First-principles data

Q: What does optB88-vdW//rev-vdW-DF2 give for the loss of one H atom from adsorbed CH3NCH2 to the Rh(111) surface, leaving CH3NCH* and H* (remark: the same calculation in rev-vdW-DF2 missed its lab check)?
A: The E_a from the adsorbed reactant is 0.51 eV and the transition-state energy referenced to the vapour-phase reactant is -1.22 eV.

Q: What does rev-vdW-DF2 on r2SCAN+rVV10 geometries give for the reaction Si-C + HF → Si-F + H-C of one molecule with one Si-C bond in Si28B24N54C8H10 model of amorphous SiBCN with 8 at.% hydrogen (mean value for 3 representative bonds) (remark: the same calculation in r2SCAN+rVV10 missed its lab check on reaction energies; the glass is a bond-switching model; this glass's gap and easiest reactions may be those of defects; many such bonds gave no path)?
A: The reaction energy ΔE referenced to the isolated molecule and the bare glass, negative if favorable is -0.08 eV.

Task: estimate the CCSD(T)//ωB97X-D3(BJ) result for the gas-phase dissociative electron attachment e⁻ + Sn(O)Me2 → SnMe2⁻ + O (remark: not checked against measurements).
Answer: thermodynamic threshold energy at 0 K 2.96 eV

Task: estimate the ωB97M(2)//PBE0-D3(BJ) result for the gas-phase reaction Zr(NEt2)4 → Zr(NEt2)3 + NEt2 (remark: not checked against measurements).
Answer: bond dissociation enthalpy, ΔH_298 371.9 kJ/mol